compound	space group	theory	remark	result
GaAu2	P6_3/mmc	r²SCAN	-	mass per unit volume 14.99 g/cc; mean NN distance 2.705 angstrom; cell parameter a 4.578 angstrom; cell parameter along the c axis 5.658 angstrom; Ga-site bond length averaged over the 11 nearest neighbours 2.870 angstrom
Mo9Nb2Ti	Immm	r²SCAN	-	mass per unit volume 9.514 g/cc; mean NN distance 2.722 angstrom; cell parameter a 4.477 angstrom; b 8.992 angstrom; cell parameter along the c axis 9.515 angstrom; Nb-site bond length averaged over the 14 nearest neighbours 2.934 angstrom
Co4FeTi	F-43m	r²SCAN	doubtful	mass per unit volume 7.848 g/cc; mean NN distance 2.464 angstrom; cell parameter a 6.598 angstrom; Fe-site bond length averaged over the 16 nearest neighbours 2.766 angstrom
C8H18P2O4	C2/m	r²SCAN+D3(BJ)	-	mass per unit volume 1.263 g/cc; mean NN distance 1.136 angstrom; cell parameter a 12.89 angstrom; b 6.714 angstrom; cell parameter along the c axis 7.692 angstrom; β (conventional cell) 108.5 deg
Co4Pd	R-3m	PBEsol	-	mass per unit volume 9.941 g/cc; mean NN distance 2.441 angstrom; cell parameter a 2.542 angstrom; cell parameter along the c axis 30.63 angstrom; Pd-site bond length averaged over the 12 nearest neighbours 2.589 angstrom
AlCuBe2Te4	I-42m	HSE06	-	mass per unit volume 5.159 g/cc; mean NN distance 2.500 angstrom; cell parameter a 5.826 angstrom; cell parameter along the c axis 11.74 angstrom; Al-site bond length averaged over the 4 nearest neighbours 2.613 angstrom
Pb6Si3C	R3m	r²SCAN	-	mass per unit volume 7.438 g/cc; mean NN distance 2.603 angstrom; cell parameter a 4.336 angstrom; cell parameter along the c axis 55.10 angstrom; mean first-shell distance ⟨R⟩ for the Pb site 2.717 angstrom
Pr2GeBr2	P-3m1	rev-vdW-DF2	-	mass per unit volume 5.448 g/cc; mean NN distance 3.010 angstrom; cell parameter a 4.265 angstrom; cell parameter along the c axis 9.950 angstrom; Pr-site bond length averaged over the 6 nearest neighbours 3.012 angstrom
Mo4Co3Ni3	P3m1	PBEsol	-	mass per unit volume 9.694 g/cc; mean NN distance 2.499 angstrom; cell parameter a 2.636 angstrom; cell parameter along the c axis 20.96 angstrom; Co-site bond length averaged over the 12 nearest neighbours 2.557 angstrom
Ti4Mo	R-3m	r²SCAN	-	mass per unit volume 5.726 g/cc; mean NN distance 2.600 angstrom; cell parameter a 4.577 angstrom; cell parameter along the c axis 13.78 angstrom; mean first-shell distance ⟨R⟩ for the Ti site 2.907 angstrom
PbPdS2Te	C2/m	r²SCAN+rVV10	-	mass per unit volume 5.916 g/cc; mean NN distance 2.535 angstrom; cell parameter a 17.99 angstrom; b 3.806 angstrom; cell parameter along the c axis 8.476 angstrom; β (conventional cell) 102.1 deg
Ni3Ru2CoGeSi5	P4mm	r²SCAN	-	mass per unit volume 7.404 g/cc; mean NN distance 2.333 angstrom; cell parameter a 3.124 angstrom; cell parameter along the c axis 14.95 angstrom; Ru-site bond length averaged over the 12 nearest neighbours 2.711 angstrom